a substitutional fluorine impurity (F_O) in low-density (5.24 g cm⁻³) amorphous InGaZnO4 (threefold O site in the pristine host with Ga at 1.87 Å and In at 2.11 and 2.15 Å, EF = EC, ½F2 and ½O2 as references) was studied in HSE06 (relaxed in HSE06) (remark: a learned potential made the glass; not checked against measurements; one site in one model), where its energy required to form the defect in charge state +1 equals -0.41 eV and its energy required to form the defect in charge state -1 equals 0.76 eV.
Within r2SCAN+rVV10//rev-vdW-DF2, SiFI adsorbate on NbSi2(10-12), Si-terminated (remark: the same calculation in rev-vdW-DF2 missed its lab check; some starts fell apart, so it may be short-lived) is found to have a reaction energy of formation from gaseous HF, SiH4, HI and H2 of -2.68 eV.